{"compound": "wurtzite manganese monoxide", "method": "r2SCAN linear response", "paramagnetic Curie temperature θp from linear-response theory [K]": -1337, "measured": "MnO (fcc, Fm-3m): Curie-Weiss temperature -610 K"}
{"compound": "rhombohedral NaMoO₂", "space_group": "R3̄m, rhombohedral", "method": "r2SCAN linear response", "paramagnetic Curie temperature θp from linear-response theory [K]": -1357}
{"compound": "tetragonal Sr₂FeOsO₆", "system": "transition: Néel", "method": "PBE+U linear response", "paramagnetic Curie temperature θp from linear-response theory [K]": -395}
{"compound": "rhombohedral FeCo₃NiAl₃", "space_group": "R3̄m, rhombohedral", "system": "transition: Curie", "method": "PBE linear response", "paramagnetic Curie temperature θp from linear-response theory [K]": 546, "linear-response magnon bandwidth W [meV]": 628}
{"compound": "orthorhombic KNaCoN", "space_group": "Pmmm, orthorhombic", "system": "transition: Néel", "method": "PBE+U linear response", "paramagnetic Curie temperature θp from linear-response theory [K]": -953, "linear-response magnon bandwidth W [meV]": 288, "spin-wave velocity vsw from linear-response theory [km s⁻¹]": 150.1}
{"compound": "orthorhombic yttrium orthoferrite", "system": "transition: Néel", "method": "r2SCAN linear response", "paramagnetic Curie temperature θp from linear-response theory [K]": -773, "linear-response magnon bandwidth W [meV]": 95, "spin-wave velocity vsw from linear-response theory [km s⁻¹]": 33.1}
{"compound": "tetragonal Sr₂MnReO₆", "space_group": "I4/mmm, tetragonal", "system": "transition: Curie", "method": "PBE linear response", "paramagnetic Curie temperature θp from linear-response theory [K]": 843}
{"compound": "NaCrH4", "space_group": "P21", "system": "transition: Néel", "method": "r2SCAN linear response", "paramagnetic Curie temperature θp from linear-response theory [K]": -480, "linear-response magnon bandwidth W [meV]": 86, "spin-wave velocity vsw from linear-response theory [km s⁻¹]": 26.9}